Calculated properties

Task: estimate the DFT (PBEsol) result for La3YS4 [Cmmm].
Answer: electronic density of states near the Fermi level (within about 0.2 eV) 0.506 states/eV per atom, shear modulus (VRH average) 43.39 GPa, Young's modulus (Voigt–Reuss–Hill average) 112.6 GPa, Hill-averaged Poisson ratio 0.297, longitudinal sound velocity vl (polycrystalline) 5.175 km s⁻¹ and transverse sound velocity vt of the polycrystalline aggregate 2.778 km s⁻¹

Task: estimate the rev-vdW-DF2 result for Nb6Cu3Ag [#38] (-2.25% biaxial strain in the (010) plane).
Answer: electronic density of states near the Fermi level (within about 0.2 eV) 0.591 states/eV per atom

Q: What does MS2 give for InGa2AsSb2 [P3m1] (-3.6% biaxial strain in the (0001) plane)?
A: The electronic density of states near the Fermi level (within about 0.2 eV) is 0.098 states/eV per atom.

Q: What does rVV10 give for VClBr3 [#31] (at 4 GPa)?
A: The electronic density of states near the Fermi level (within about 0.2 eV) is 0.829 states/eV per atom, the spin polarisation near the Fermi level is 100 % and the max. atomic spin moment ms is 0.932 Bohr magnetons.

Q: What does MS1 give for BaPt2In [#166]?
A: The electronic density of states near the Fermi level (within about 0.2 eV) is 0.388 states/eV per atom and the avg. Fermi velocity vF is 5.655 10⁵ m/s.

Q: What does HSE06 hybrid DFT give for Ti3Mo2 [I4/mmm]?
A: The electronic density of states near the Fermi level (within about 0.2 eV) is 0.891 states/eV per atom.

Task: estimate the r2SCAN meta-GGA result for 1T-titanium diselenide.
Answer: electronic density of states near the Fermi level (within about 0.2 eV) 0.233 states/eV per atom and avg. Fermi velocity vF 3.266 10⁵ m/s

Q: What does HSE06 hybrid DFT give for V4CN [#12]?
A: The electronic density of states near the Fermi level (within about 0.2 eV) is 0.459 states/eV per atom.